Computed values

According to PBE0-D3(BJ) on r2SCAN+rVV10 geometries, the reaction Si-N + NH3 → Si-NH2 + H-N of one molecule with one Si-N bond in hydrogenated amorphous silicon carbon nitride (SiCN:H) with 39 at.% H (model composition Si36N22C28H54) (at one 1.77 Å bond picked for a low transition state, with the attacked Si bonded to 3 N and 1 C, and the leaving N to 3 Si at angles of 118° and 122° to the bond) (remark: barely checked against measurements; the glass is a bond-switching model; probably about 0.2 eV too low, to judge by coupled cluster on molecules) has a TS energy (relative to the isolated molecule and bare glass) of 0.76 eV and an E_act with respect to the molecule's most favorable state next to the bond of 1.15 eV. According to harmonic transition-state theory on optB88-vdW//rev-vdW-DF2, the H-transfer step from adsorbed SiH2CH3 to the Ni(111) surface, SiH2CH3* → SiHCH3* + H* (remark: the same calculation in rev-vdW-DF2 missed its lab check on barriers) has a log₁₀ of the forward rate constant kf (s⁻¹) at 200 °C of 13.0, a log₁₀ of the forward rate constant kf (s⁻¹) at 300 °C of 13.0, a log₁₀ of the forward rate constant kf (s⁻¹) at 400 °C of 13.1 and a log10 of the reverse rate constant in s⁻¹ at 300 °C, per site at unit coverages of 10.3. According to LAK on r2SCAN geometries, an O atom (bonded to 1 In, 2 Ga and 1 Zn at 1.90 to 2.24 Å) in amorphous InGaZnO_x (In/Ga/Zn molar ratio 1/3/2) (defect-free, quenched sample 2) (remark: such values missed their lab check; a learned potential made the glass; the sign means little, as η is near 1) has a ¹⁷O C_Q of -2.25 MHz. At the PBEsol ΔSCF on r2SCAN+rVV10 geometries level, a surface N atom (bonded to 2 H and Si, and to Zr of the adsorbate; donating an H bond to N; level with the adsorbate-free surface's top heavy atom; one of 3 alike) beside the adsorbed product of the step N-H* + ZrCl4 → N-ZrCl3* + HCl on β-Si3N4(0001) with 6.0 NH2 and 6.0 NH per nm² (coverage 0.67 per nm²) (remark: its lab check passed, but had no case like this; the product may have lower forms) shows a N 1s binding energy (referenced to the vacuum level of the adsorbate-free surface, calibrated to one measured line) of 402.17 eV and a N 1s binding energy shift relative to the substrate peak of 1.62 eV. At the r²SCAN level, an interstitial nitrogen atom (N_i) in TiSi2 (Fddd) (with a the shortest axis and c the longest) (remark: not checked against measurements) shows a formation energy relative to the most stable N site in the extreme Ti-rich limit, where a native defect has zero formation energy of 0.00 eV, a formation energy relative to the most stable N site in the extreme Si-rich limit, where a native defect has zero formation energy of 0.16 eV and a formation energy relative to the most stable N site, at the midpoint of the chemical potential range of 0.00 eV. At the ωB97M-V//r2SCAN+rVV10 level, SiH2I2 on a Ge(100)-(2×1) slab whose dimer atoms each carry one Cl (coverage 0.78 per nm², reacted: split into SiH2ClI (with Cl from the surface, unbound) and I (on Ge), 1 I-Si bond opened) (remark: not checked against measurements; other products may be lower) shows an E_ads for reactive adsorption from the gas phase (negative if exothermic) of -0.82 eV. At the scalar-relativistic LDA level, an isolated pair of neutral Na and Xe atoms (lowest electronic state found, relative to the separate atoms) (remark: not checked against measurements; the basis may hold a barely bound electron too tightly) shows a two-body interaction energy at 0.35 Å separation of 2983.2 eV. At the PBE0-D3(BJ)//ωB97X-D3(BJ) level, the electron-induced fragmentation of gas-phase CaI into I⁺, a neutral calcium atom and 2 outgoing electrons (remark: not checked against measurements) shows a thermochemical onset at 0 K of 13.31 eV. At the ωB97M-V//ωB97X-D3(BJ) level, gaseous BOF (name: fluorooxoboron) shows an E(cation//cation) − E(cation//neutral) of -0.44 eV. At the transition-state theory on HSE06-D3(BJ)//r2SCAN+rVV10 level, the reaction HfCl4 → HfCl3* + Cl* at a full inhibitor layer of acetic acid (bound by AcOH + OH* → C2H3O2* + H2O; 6.7 per nm²), less one molecule per cell, on amorphous HfO2 with 6.7 OH/nm² (1.19 nm² cell, gas at 10 Pa) (remark: not checked against measurements; one patch of a glass that a learned potential made; the product can fall back, so it assumes a further step that takes 1 s; with estimated vibrations) shows a lg(r_net / s⁻¹) per site, competing pathways excluded, T = 150 °C of -15.5, a lg(r_net / s⁻¹) per site, competing pathways excluded, T = 250 °C of -12.4 and a lg(r_net / s⁻¹) per site, competing pathways excluded, T = 350 °C of -10.4. At the RPBE level, P substituting for Si at the coincidence interface of C54 TiSi2(001) with Ru(0001) (one solute atom per 0.79 nm², matched at 1:3 surface cells, rotated by 29.9°, Ru strained by 2% and 1.4%, with a the shortest axis and c the longest) (remark: not checked against measurements; an idealized interface, with no sites tried inside the Ru) shows an energy of the solute at its most stable segregation site minus that on a substitutional site in bulk TiSi2 of -0.07 eV. At the r²SCAN level, Al0.67Sc0.33N (wurtzite), B content 16.7% of cation sites ((0001) film at +3% biaxial strain, one quasi-random Al24Sc16B8N48 cell) (remark: the same calculation in HSE06 missed its lab check) shows a theoretical band gap (counting any defect levels) of 2.3 eV. At the DD-RSH-CAM level, Sn on La's site in hexagonal La2O3 (P-3m1) shows a nearest-neighbour Sn–O distance, charge state +1 of 2.10 Å, a distance of the Sn atom from the lattice site, charge +1 of 0.25 Å, a nearest-neighbour Sn–O distance, charge state -1 of 2.14 Å and a distance of the Sn atom from the lattice site, charge -1 of 0.17 Å. At the r²SCAN level, ScNi2Si2 (I4/mmm) (r2SCAN structure) shows an average Fermi velocity of 4.85 ×10⁵ m/s. According to r2SCAN+rVV10 on r2SCAN geometries, low-density amorphous SiO2 with a single Zn interstitial (Fermi level at mid-gap) (remark: not checked against measurements; the glass is a bond-switching model; no lower charge was tried) has a q of the most stable charge state of 0.00 e. At the GGA-PBEsol level, a single Ru adatom on bare rutile TiO2(110) (unreacted with the surface) (remark: the same calculation in r2SCAN+rVV10 missed its lab check; depends on the slab's thickness) shows a −E_ads, relative to the free atom (positive for stable adsorption) of 3.31 eV. According to r²SCAN, W at an Pd site in a-Pd80Si20 (mean over sites) (remark: not checked against measurements; a learned potential made the glass) has a site-substitution energy against elemental bulk W and Pd of 1.72 eV. At the rev-vdW-DF2 level, CH3CCH adsorbed on Al/Ni-terminated NiAl(110) (remark: this method missed its lab check) shows an E_ads (negative if bound) of -2.01 eV and a formation energy referenced to gas-phase CH4 and H2 of 2.83 eV. According to ωB97M-V//r2SCAN+rVV10, the reaction HfI* + F* + HI(g) → HfI2* + HF(g) at a top Hf atom (originally bonded to 6 F) on (100) surface of HfF4 (1.52 nm² cell) (remark: not checked against measurements; a state may be metastable) has a ΔE_uptake of the ligand of 0.39 eV. According to r2SCAN with semicore states, an O atom (bonded to 1 Ga and 3 Zn at 1.89 to 2.13 Å) in amorphous In-Ga-Zn oxide (In:Ga:Zn = 1:3:6) (defect-free, quenched sample 2) (remark: such values missed their lab check; a learned potential made the glass) has a ¹⁷O C_Q of 2.19 MHz. According to B2GP-PLYP-D3(BJ)//ωB97X-D3(BJ), the gas-phase ion-pair formation e⁻ + SiCl2(NCMe) → SiCl2⁻ + MeCN⁺ + e⁻ (NCMe: acetonitrile) (remark: not checked against measurements) has a thermochemical onset at 0 K of 11.35 eV. According to DD-PBE0 on HSE06 geometries, hafnium replacing aluminum (HfAl) in α-Al2O3 (charge 0, spin 1/2, about C3 symmetry, nucleus: Hf with 6 O at 2.02 to 2.17 Å, part of the defect and with the most spin) has a Voronoi spin population of the atom of 0.628 electrons. At the rev-vdW-DF2 level, C2H4(a) → 2 CH2(a) over the Al/Co-terminated CoAl(110) facet (remark: the program warned about an electronic state) shows a breaking C–C bond length in the transition state of 1.98 Å, an abs(ν_imag) at the TS, rigid slab of 477 1/cm, a transition-state net Bader charge of the adsorbate of -1.06 e and a ZPE correction to Ea,fwd of -0.08 eV. According to ωB97M(2)//PBE0-D3(BJ), the gas-phase reaction TaO(OiPr)3 → TaO(OH)(OiPr)2 + propene (remark: not checked against measurements) has an enthalpy change of the reaction at 298 K of 76.4 kJ mol⁻¹.